Calculated properties

| Crystal | System | Functional | Remark | Substitution energy [eV] |
|---|---|---|---|---|
| ε-FeSi | Cu substitutional on Si (CuSi), 1 in 16 | optB88-vdW | doubtful: it includes the strain energy of another functional's geometry | 2.04 |